First-principles data

ordered Ga0.75Al0.25Sb (Amm2) was studied in DFT-LDA, where its ΔE relative to the Pmm2 configuration equals 0.332 meV atom⁻¹. Within MACE-MPA-0+D3(BJ) (machine-learned potential), Ba2ScTaO6 (P4/mmm) (P4/mmm-ordered, unlike-pair fraction 33%) is found to have a ΔE relative to the Pmm2 configuration of 0.194 meV atom⁻¹.